- NH<sub>2</sub>/β-Si<sub>3</sub>N<sub>4</sub>(0001) with 6.0 nm⁻² Si–H and 6.0 nm⁻² NH, 0.67 intact molecules per nm²: r2SCAN+rVV10 (remark: at best metastable, as a reacted form is lower in r2SCAN+rVV10) shortest hydrogen bond (N-H···N, from the surface's H to the acceptor) 2.34 Å, largest change in N-H bond length on adsorption 0.001 Å
- acetic acid adsorbed on AlN(10-10), with one F on each top Al and one H on each top N, 1.08 intact molecules per nm²: r2SCAN+rVV10 shortest hydrogen bond (O-H···F, from the adsorbate's H to the acceptor) 1.75 Å, largest change in C-O bond length on adsorption -0.033 Å, largest change in O-H bond length on adsorption 0.011 Å, largest change in C-C bond length on adsorption -0.006 Å